DFT results

Calculations on Ga₆SbAs₅ in Cm, no. 8 with r2SCAN yield a Sb–neighbour distance averaged over the 4 closest atoms of 2.622 Å and an As–neighbour distance averaged over the 4 closest atoms of 2.483 Å.
Calculations on Mg₂Si₂P₂SbAs in P1, no. 1 with r2SCAN yield a Sb–neighbour distance averaged over the 4 closest atoms of 2.668 Å.
Calculations on ScAl4Sb2P3 in P1 with PBEsol yield a Sb–neighbour distance averaged over the 4 closest atoms of 2.690 Å.
With r2SCAN, we obtain for Al₃GaSb₃As in Pmm2, no. 25 a Sb–neighbour distance averaged over the 4 closest atoms of 2.658 Å.
With r2SCAN, we obtain for Ir₂SbAsSe₂ in P2₁, no. 4 a Sb–neighbour distance averaged over the 4 closest atoms of 2.579 Å and an As–neighbour distance averaged over the 4 closest atoms of 2.496 Å.
With r2SCAN, we obtain for Ga₄In₂AsP₃Sb₂ in C2, no. 5 a Sb–neighbour distance averaged over the 4 closest atoms of 2.679 Å.
Calculations on B5N2Sb2As in Cm with r2SCAN yield a Sb–neighbour distance averaged over the 4 closest atoms of 2.212 Å.